DFT results

DFT (PBEsol) run on AgBiCr2O8 (space group I-4) finished: formation energy = -1.46 eV atom⁻¹
WC run on trigonal Ga3AlAs4 (space group P3m1), (11-20) surface, slab thickness = 4.0 Å finished: VBM depth below vacuum = 5.53 eV